Calculated properties

Compound, Symmetry, Case, Theory, Remark, Result, lab value
V, Im-3m, -, DFT-PBEsol, doubtful, K0 199 GPa, bulk modulus 161.9 GPa (298 K)
SiCO4, C2221, at 5 GPa, DFT-PBE, -, unit-cell parameter a 6.193 Å; lattice parameter b 6.195 Å; cell parameter along the c axis 6.115 Å; density ρ 2.947 g/cc; mean NN distance 1.430 Å; shortest center-to-vertex distance in the C coordination polyhedron 1.387 Å, -
spinel Sn2SiN4, -, -, MACE-MPA-0 (machine-learned potential), -, cell volume per atom 11.6 Å³ per atom, -
PbCd2S2Se, P3m1, -, DFT-PBE, -, cell volume per atom 30.2 Å³ per atom, -